Simulation summary

DFT (r2SCAN) gives Sn5Ni10P3 [P-1] an elastic constant (C24) of 3.3 GPa, an elastic constant (C25) of -0.3 GPa, an elastic constant (C26) of 7.4 GPa, an elastic constant (C34) of -0.3 GPa, an elastic constant (C35) of 3.0 GPa and an elastic constant (C36) of -6.2 GPa.
DFT (r2SCAN) predicts that IrCaGeSi2 [I4mm] has an elastic constant (C11) of 139 GPa, an elastic constant (C12) of 92.9 GPa, an elastic constant (C13) of 88.7 GPa, an elastic constant (C33) of 199 GPa, an elastic constant (C44) of 46.2 GPa and an elastic constant (C66) of 46.2 GPa.
DFT (r2SCAN) predicts that Ga3Rh2RuZr3 [P-62m] has an elastic constant (C11) of 264 GPa, an elastic constant (C12) of 139 GPa, an elastic constant (C13) of 127 GPa, an elastic constant (C33) of 193 GPa and an elastic constant (C44) of 72.2 GPa.
r2SCAN+rVV10 predicts that La2Pb4O7 [P-1] has an elastic constant (C44) of 11.5 GPa, an elastic constant (C55) of 7.6 GPa, an elastic constant (C66) of 28.8 GPa, an elastic constant (C14) of -3.1 GPa, an elastic constant (C15) of -1.1 GPa and an elastic constant (C16) of -11.1 GPa.
DFT (r2SCAN) gives VSr5N5 [Pbcm] an elastic constant (C11) of 146 GPa, an elastic constant (C12) of 47.1 GPa, an elastic constant (C13) of 57.5 GPa, an elastic constant (C22) of 153 GPa, an elastic constant (C23) of 53.1 GPa and an elastic constant (C33) of 128 GPa.
DFT (r2SCAN) gives Pt2Ag2Au5 [P-1] an elastic constant (C44) of 26.9 GPa, an elastic constant (C55) of 24.4 GPa, an elastic constant (C66) of 43.8 GPa, an elastic constant (C14) of -0.6 GPa, an elastic constant (C15) of -11.2 GPa and an elastic constant (C16) of 0.7 GPa.
DFT (r2SCAN) gives Sn2Al3RuSc3 [P-62m] an elastic constant (C11) of 147 GPa, an elastic constant (C12) of 49.5 GPa, an elastic constant (C13) of 61.1 GPa, an elastic constant (C33) of 174 GPa and an elastic constant (C44) of 75.8 GPa.
r2SCAN+U+rVV10 gives FeTe3O7Cl [P2_1/c] an elastic constant (C11) of 47.1 GPa, an elastic constant (C12) of 28.0 GPa, an elastic constant (C13) of 24.9 GPa, an elastic constant (C22) of 93.2 GPa, an elastic constant (C23) of 26.6 GPa and an elastic constant (C33) of 71.8 GPa.
DFT (r2SCAN) gives Zr3HfMg3 [P6_3/m] an elastic constant (C11) of 129 GPa, an elastic constant (C12) of 52.8 GPa, an elastic constant (C13) of 36.8 GPa, an elastic constant (C33) of 143 GPa and an elastic constant (C44) of 37.0 GPa.
DFT (r2SCAN) gives In2Pd3Mg [P-3m1] an elastic constant (C11) of 196 GPa, an elastic constant (C12) of 97.2 GPa, an elastic constant (C13) of 82.8 GPa, an elastic constant (C33) of 216 GPa, an elastic constant (C44) of 32.4 GPa and an elastic constant (C14) of -22.8 GPa.
DFT (r2SCAN) gives Cu3POSe3 [Cm] an elastic constant (C44) of 34.1 GPa, an elastic constant (C55) of 29.7 GPa, an elastic constant (C66) of 12.4 GPa, an elastic constant (C15) of -7.0 GPa, an elastic constant (C25) of -13.9 GPa and an elastic constant (C35) of -9.4 GPa.
DFT (r2SCAN) gives Al2GaY2 [C2/m] an elastic constant (C44) of 74.4 GPa, an elastic constant (C55) of 43.2 GPa, an elastic constant (C66) of 55.8 GPa, an elastic constant (C15) of 2.6 GPa, an elastic constant (C25) of 0.5 GPa and an elastic constant (C35) of 4.6 GPa.
r2SCAN+rVV10 gives LiKTe [P4/nmm] an elastic constant (C11) of 44.6 GPa, an elastic constant (C12) of 8.9 GPa, an elastic constant (C13) of 15.1 GPa, an elastic constant (C33) of 34.3 GPa, an elastic constant (C44) of 10.5 GPa and an elastic constant (C66) of 19.5 GPa.
DFT (r2SCAN) predicts that In4Zr3Sc [P4/mmm] has an elastic constant (C11) of 155 GPa, an elastic constant (C12) of 54.9 GPa, an elastic constant (C13) of 68.4 GPa, an elastic constant (C33) of 141 GPa, an elastic constant (C44) of 77.2 GPa and an elastic constant (C66) of 37.1 GPa.
DFT (r2SCAN) gives RhY5S4 [I4/mmm] an elastic constant (C11) of 151 GPa, an elastic constant (C12) of 93.4 GPa, an elastic constant (C13) of 42.9 GPa, an elastic constant (C33) of 167 GPa, an elastic constant (C44) of 38.7 GPa and an elastic constant (C66) of 90.7 GPa.
DFT (r2SCAN) predicts that Al4YLa [F-43m] has an elastic constant (C11) of 155 GPa, an elastic constant (C12) of 35.5 GPa and an elastic constant (C44) of 46.1 GPa.
r2SCAN+rVV10 gives NbS2Cl2 [C2/m] an elastic constant (C46) of -0.5 GPa.
DFT (r2SCAN) gives Zn3Ir2La2 [C2/m] an elastic constant (C11) of 131 GPa, an elastic constant (C12) of 77.1 GPa, an elastic constant (C13) of 71.0 GPa, an elastic constant (C22) of 160 GPa, an elastic constant (C23) of 93.6 GPa and an elastic constant (C33) of 125 GPa.
DFT (r2SCAN) predicts that Nb8Li7O24 [P1] has an elastic constant (C24) of -2.0 GPa, an elastic constant (C25) of -2.5 GPa, an elastic constant (C26) of -4.8 GPa, an elastic constant (C34) of -3.9 GPa, an elastic constant (C35) of 1.7 GPa and an elastic constant (C36) of 5.7 GPa.
DFT (r2SCAN) gives IrMo2Ta3 [Cmmm] an elastic constant (C44) of 100 GPa, an elastic constant (C55) of 105 GPa and an elastic constant (C66) of 168 GPa.
DFT (r2SCAN) gives LaY5Au4 [P4/mmm] an elastic constant (C11) of 112 GPa, an elastic constant (C12) of 48.9 GPa, an elastic constant (C13) of 41.3 GPa, an elastic constant (C33) of 85.7 GPa, an elastic constant (C44) of 31.3 GPa and an elastic constant (C66) of 28.0 GPa.
DFT (r2SCAN) predicts that PdNbHf [P4/nmm] has an elastic constant (C11) of 219 GPa, an elastic constant (C12) of 113 GPa, an elastic constant (C13) of 120 GPa, an elastic constant (C33) of 249 GPa, an elastic constant (C44) of 40.6 GPa and an elastic constant (C66) of 85.7 GPa.
r2SCAN+U predicts that NiWO9P2 [Pnma] has an elastic constant (C11) of 163 GPa, an elastic constant (C12) of 48.6 GPa, an elastic constant (C13) of -0.3 GPa, an elastic constant (C22) of 221 GPa, an elastic constant (C23) of -1.3 GPa and an elastic constant (C33) of 33.8 GPa.
DFT (r2SCAN) predicts that Nb3Ge2 [P4/mbm] has an elastic constant (C11) of 299 GPa, an elastic constant (C12) of 153 GPa, an elastic constant (C13) of 125 GPa, an elastic constant (C33) of 284 GPa, an elastic constant (C44) of 117 GPa and an elastic constant (C66) of 99.5 GPa.
r2SCAN+U predicts that VNbBa2O6 [I4/mmm] has an elastic constant (C11) of 326 GPa, an elastic constant (C12) of 95.0 GPa, an elastic constant (C13) of 93.7 GPa, an elastic constant (C33) of 274 GPa, an elastic constant (C44) of 90.3 GPa and an elastic constant (C66) of 107 GPa.
DFT (r2SCAN) predicts that PtCdF6 [R-3] has an elastic constant (C15) of -7.5 GPa.
DFT (r2SCAN) gives Ir4MgLa2Si3 [P-4m2] an elastic constant (C11) of 204 GPa, an elastic constant (C12) of 163 GPa, an elastic constant (C13) of 119 GPa, an elastic constant (C33) of 218 GPa, an elastic constant (C44) of 66.2 GPa and an elastic constant (C66) of 58.2 GPa.
DFT (r2SCAN) gives SnZnAsP [R3m] an elastic constant (C11) of 128 GPa, an elastic constant (C12) of 41.3 GPa, an elastic constant (C13) of 27.3 GPa, an elastic constant (C33) of 114 GPa, an elastic constant (C44) of 28.3 GPa and an elastic constant (C14) of -9.3 GPa.
DFT (r2SCAN) gives Rb3(B12H12)Br [R-3m] an elastic constant (C11) of 30.2 GPa, an elastic constant (C12) of 10.9 GPa, an elastic constant (C13) of 10.8 GPa, an elastic constant (C33) of 26.2 GPa, an elastic constant (C44) of 14.3 GPa and an elastic constant (C14) of 1.2 GPa.
DFT (r2SCAN) gives Ga2PdMg2 [C2/m] an elastic constant (C11) of 122 GPa, an elastic constant (C12) of 57.1 GPa, an elastic constant (C13) of 56.2 GPa, an elastic constant (C22) of 91.0 GPa, an elastic constant (C23) of 68.5 GPa and an elastic constant (C33) of 87.7 GPa.
DFT (r2SCAN) gives V2PbO6 [Pnma] an elastic constant (C11) of 137 GPa, an elastic constant (C12) of 80.4 GPa, an elastic constant (C13) of 56.3 GPa, an elastic constant (C22) of 213 GPa, an elastic constant (C23) of 48.1 GPa and an elastic constant (C33) of 84.1 GPa.
DFT (r2SCAN) predicts that Mo2FeB2 [Immm] has an elastic constant (C44) of 154 GPa, an elastic constant (C55) of 242 GPa and an elastic constant (C66) of 221 GPa.